Simulation summary

r2SCAN+U run on SrV₆O₁₁ (No. 11) finished: stiffness coefficient c44 = 106 GPa, stiffness coefficient c55 = 74.4 GPa, stiffness coefficient c66 = 83.7 GPa, stiffness coefficient c15 = -10.3 GPa, stiffness coefficient c25 = -2.3 GPa, stiffness coefficient c35 = 6.4 GPa
r2SCAN+U run on V₄O₅(PO₄)₂ (No. 1) finished: stiffness coefficient c44 = 70.0 GPa, stiffness coefficient c55 = 80.5 GPa, stiffness coefficient c66 = 84.5 GPa, stiffness coefficient c14 = -13.2 GPa, stiffness coefficient c15 = 21.6 GPa, stiffness coefficient c16 = -2.6 GPa
r²SCAN run on Ti₆Si₂S (No. 189) finished: stiffness coefficient c11 = 262 GPa, stiffness coefficient c12 = 93.1 GPa, stiffness coefficient c13 = 124 GPa, stiffness coefficient c33 = 190 GPa, stiffness coefficient c44 = 105 GPa
r²SCAN run on Mg4Sb2O9 (P-1) finished: stiffness coefficient c45 = 1.0 GPa, stiffness coefficient c46 = 1.1 GPa, stiffness coefficient c56 = 0.0 GPa
r2SCAN+U run on Ba₂CeNbO₆ (No. 12) finished: stiffness coefficient c11 = 219 GPa, stiffness coefficient c12 = 74.0 GPa, stiffness coefficient c13 = 99.9 GPa, stiffness coefficient c22 = 206 GPa, stiffness coefficient c23 = 107 GPa, stiffness coefficient c33 = 211 GPa
r²SCAN run on Ba₂Sr(BO₃)₂ (No. 12) finished: stiffness coefficient c44 = 21.2 GPa, stiffness coefficient c55 = 37.8 GPa, stiffness coefficient c66 = 34.9 GPa, stiffness coefficient c15 = 25.4 GPa, stiffness coefficient c25 = -2.6 GPa, stiffness coefficient c35 = -4.5 GPa
r²SCAN run on Cu₂(SO₄)₃ (No. 148) finished: stiffness coefficient c15 = -4.5 GPa
r2SCAN+rVV10 run on Ca4ScTe5 (I4/mmm) finished: stiffness coefficient c11 = 83.2 GPa, stiffness coefficient c12 = 41.3 GPa, stiffness coefficient c13 = 13.6 GPa, stiffness coefficient c33 = 107 GPa, stiffness coefficient c44 = 21.4 GPa, stiffness coefficient c66 = 48.1 GPa